| Formula | Space group | Theory | Result |
|---|---|---|---|
| (NH₄)₂Cu₃(PO₃F)₄ | P2₁/c, No. 14 | r²SCAN+U+rVV10 | enthalpy of formation -1.68 eV per atom |
| K2PbCdI6 | R3 | r²SCAN+rVV10 | V_zz at the Pb nucleus 1.98 ×10²¹ V/m²; Pb-site field-gradient asymmetry parameter 0.00; V_zz at the Cd nucleus 0.57 ×10²¹ V/m²; Cd-site field-gradient asymmetry parameter 0.00 |